First-principles data

Q: What does r2SCAN give for intermetallic Na7Ca2Pd (P4/nmm)?
A: The net magnetization is 0.00 Bohr magnetons per atom.

Q: What does r2SCAN+rVV10 give for Ge6W8Mo3As6Te6Se2S14 (P3)?
A: The net magnetization is 0.00 Bohr magnetons per atom.

Task: estimate the r2SCAN+rVV10 result for αII-VO(PO4).
Answer: net magnetization 0.00 Bohr magnetons per atom

Q: What does r2SCAN+rVV10 give for yttrium bromide (YBr2) (I4/mmm)?
A: The net magnetization is 0.00 Bohr magnetons per atom.

Q: What does r2SCAN give for La2GaGe2 (C2/m)?
A: The net magnetization is 0.00 Bohr magnetons per atom.

Q: What does r2SCAN give for Cu3Au-type TaIr3?
A: The net magnetization is 0.00 Bohr magnetons per atom.

Task: estimate the r2SCAN+U result for Na2MgMnF6 (Pna21).
Answer: net magnetization 0.00 Bohr magnetons per atom

Task: estimate the HSE06+D3 result for BTe (P-3m1).
Answer: net magnetization 0.00 Bohr magnetons per atom

Task: estimate the rev-vdW-DF2 result for rock-salt SnS.
Answer: net magnetization 0.00 Bohr magnetons per atom

Q: What does r2SCAN give for SnGe5O12 (P-31m)?
A: The net magnetization is 0.00 Bohr magnetons per atom.

Q: What does r2SCAN give for intermetallic Mn2Pd5Sn (Pbam)?
A: The net magnetization is 0.00 Bohr magnetons per atom.

Task: estimate the r2SCAN result for MnF2 (Fm-3m).
Answer: net magnetization 0.00 Bohr magnetons per atom